Simulation summary

Formula  Case  Functional  Vertical position of H above the clean surface's outermost atoms [Å]  Nearest H–Ir separation [Å]  Shortest distance from this hydrogen atom to another hydrogen atom of the layer [Å]  Bader net atomic charge Q(H) [e]
atomic hydrogen occupying a subsurface interstice of the stepped Ir(211) facet  least tightly bound of 11 adsorbed H per cell (15.1 per nm²), incorporated at its most favorable site 2.15 to 4.3 Å into the slab, with the others kept on the surface  rev-vdW-DF2  -3.60  1.87  4.77  0.00